Computed values

r2SCAN-D4/SMD//B3LYP-D4 gives the reaction in which the F⁻ anion splits the Si–O bond of SiF$_{3}$–OSn(OH)$_{3}$ (a cluster model of tin silicate) in water (3 further explicit waters, etchant at 1 mol/L, associative path) (remark: this method missed its lab check; the metal has fewer neighbors than in many solids, so may react far more easily than its film; the metal may hold too few waters; forms with a further bridge, which can be much lower, were left out) an activation free energy at 25 °C (largest rise from the reactants or any earlier minimum) of 32.0 kJ mol⁻¹ and a base-10 logarithm of the per-bond Eyring rate in s⁻¹ at 25 °C and an etchant concentration of 1 mol L⁻¹ of 7.2. ωB97M-V/SMD//B3LYP-D4 predicts that the hydrolysis of the Si–H bond of the silicon cluster model SiH(SiH$_{3}$)(OH)-H in water (3 further explicit waters, in pure water, associative path) (remark: this method missed its lab check) has an activation free energy at 25 °C (largest rise from the reactants or any earlier minimum) of 105.5 kJ mol⁻¹ and a log10 of the per-bond transition state theory rate in s⁻¹ at 25 °C in pure H2O of -5.7. PBE0-D3(BJ)/SMD//B3LYP-D4 predicts that the wet-etch step in which aqueous OH⁻ breaks the Si-H bond of the silicon model cluster Si(SiH$_{3}$)$_{3}$-H (4 further explicit waters, etchant at 1 mol/L, associative path) (remark: this method missed its lab check) has an activation free energy at 25 °C (largest rise from the reactants or any earlier minimum) of 70.8 kJ mol⁻¹ and a base-10 logarithm of the per-bond Eyring rate in s⁻¹ at 25 °C and an etchant concentration of 1 mol L⁻¹ of 0.4. LC-ωPBE-D3(BJ)/SMD//B3LYP-D4 predicts that the breaking of the Si-N bond by H$_{2}$PO$_{4}$⁻(aq) in SiN_x modeled as the cluster Si(NH$_{2}$)$_{2}$(OH)-N(SiH$_{3}$)$_{2}$ (3 further explicit waters, etchant at 1 mol/L, associative path) (remark: this method missed its lab check; ωB97M-V's Si-N barriers are far below those from measured etch rates) has an activation free energy at 25 °C (largest rise from the reactants or any earlier minimum) of 29.7 kJ mol⁻¹ and a base-10 logarithm of the per-bond Eyring rate in s⁻¹ at 25 °C and an etchant concentration of 1 mol L⁻¹ of 7.6. r2SCAN-D4/SMD//B3LYP-D4 gives the reaction SiHF$_{2}$-SiH$_{3}$ + NH$_{2}$O⁻ (Si-Si cleavage, aqueous, Si cluster model) (3 further explicit waters, etchant at 1 mol/L, an alternative to the lowest path found, associative path) (remark: this method missed its lab check; rough, as a constrained structure stands in for a saddle) an activation free energy at 25 °C (largest rise from the reactants or any earlier minimum) of 40.6 kJ mol⁻¹. ωB97M-V/C-PCM//B3LYP-D4 gives the aqueous cleavage of the Si-C bond of SiF3-CH2F (a cluster model of a low-k film, as made or after a plasma) by OH⁻ (3 further explicit waters, etchant at 1 mol/L, associative path) (remark: this method missed its lab check) an activation free energy at 25 °C (largest rise from the reactants or any earlier minimum) of 128.6 kJ mol⁻¹ and a base-10 logarithm of the per-bond Eyring rate in s⁻¹ at 25 °C and an etchant concentration of 1 mol L⁻¹ of -9.7. LC-ωPBE-D3(BJ)/SMD//B3LYP-D4 predicts that the H$_{3}$PO$_{4}$-promoted aqueous hydrolysis of the Si-Si bond of SiH$_{2}$F-SiH$_{3}$ (Si cluster model) (3 further explicit waters, etchant at 1 mol/L, associative path) (remark: this method missed its lab check; the vibrations don't confirm a saddle) has an activation free energy at 25 °C (largest rise from the reactants or any earlier minimum) of 115.8 kJ mol⁻¹ and a base-10 logarithm of the per-bond Eyring rate in s⁻¹ at 25 °C and an etchant concentration of 1 mol L⁻¹ of -7.5. ωB97M-V/C-PCM//B3LYP-D4 gives the cleavage of the Si–N bond by H$_{3}$PO$_{4}$ in water for the Si(OH)$_{3}$-N(CH$_{3}$)SiH$_{3}$ cluster model of SiCN (3 further explicit waters, etchant at 1 mol/L, associative path) (remark: this method missed its lab check; ωB97M-V's Si-N barriers are far below those from measured etch rates) an activation free energy at 25 °C (largest rise from the reactants or any earlier minimum) of 28.8 kJ mol⁻¹ and a base-10 logarithm of the per-bond Eyring rate in s⁻¹ at 25 °C and an etchant concentration of 1 mol L⁻¹ of 7.7. r2SCAN-D4/SMD//B3LYP-D4 predicts that the breaking of the Ge-O bond in a cluster model of GeO$_{2}$, GeF$_{3}$-OGe(OH)$_{3}$, on reaction with HF$_{2}$⁻ in the aqueous phase (3 further explicit waters, etchant at 1 mol/L, an alternative to the lowest path found, associative path) (remark: this method missed its lab check; rough, as a constrained structure stands in for a saddle) has an activation free energy at 25 °C (largest rise from the reactants or any earlier minimum) of 56.3 kJ mol⁻¹. r2SCAN-D4/SMD//B3LYP-D4 gives the wet-etch reaction in which HF in water breaks the Si-Si bond of silicon modeled as a SiH(SiH$_{3}$)$_{2}$-SiH$_{3}$ cluster (4 further explicit waters, etchant at 1 mol/L, an alternative to the lowest path found, direct path with no adduct) (remark: this method missed its lab check) an activation free energy at 25 °C (largest rise from the reactants or any earlier minimum) of 124.2 kJ mol⁻¹. r2SCAN-D4/SMD//B3LYP-D4 gives Si–Si bond oxidation by H$_{2}$O$_{2}$ in the presence of HF in water (SiH(OH)$_{2}$-SiH$_{3}$ cluster model of Si) (3 further explicit waters, etchant at 1 mol/L, its parts already together, multistep oxidation) (remark: this method missed its lab check) an activation free energy at 25 °C (largest rise from the reactants or any earlier minimum) of 47.3 kJ mol⁻¹ and a log10(k$_{Eyring}$/s⁻¹) per bond at 25 °C with 1 mol/L pre-associated etchant of 4.5. ωB97M-V/C-PCM//B3LYP-D4 predicts that the aqueous cleavage of the Ge-O bond of Ge(OGeH3)2(OH)-OGeH3 (a cluster model of GeO2) by HF2⁻ (3 further explicit waters, etchant at 1 mol/L, associative path) (remark: this method missed its lab check) has an activation free energy at 25 °C (largest rise from the reactants or any earlier minimum) of 33.9 kJ mol⁻¹ and a base-10 logarithm of the per-bond Eyring rate in s⁻¹ at 25 °C and an etchant concentration of 1 mol L⁻¹ of 6.9.